Calculations on tetragonal BiIn₂Te₄ (space group #87) with r²SCAN+rVV10 yield an E_f of -0.3 eV/atom.

Calculations on monoclinic In₄Te₂S (space group #10) with r²SCAN+rVV10 yield an E_f of -0.4 eV/atom.

With DFT-r2SCAN, we obtain for orthorhombic NbOF₃ (space group #19) an E_f of -3.3 eV/atom.

Calculations on monoclinic Be₃V₂O₈ (space group #5) with DFT-r2SCAN yield an E_f of -2.6 eV/atom.

With DFT-r2SCAN, we obtain for hexagonal Ra₂PbTiO₆ (space group #194) an E_f of -2.6 eV/atom.

Calculations on orthorhombic ScZr₂ (space group #71) with DFT-r2SCAN yield an E_f of 0.1 eV/atom.

With r²SCAN+rVV10, we obtain for ZnSnN2 (space group P-4m2) an E_f of -0.1 eV/atom.

With DFT-r2SCAN, we obtain for RuC (space group F-43m) an E_f of 0.4 eV/atom.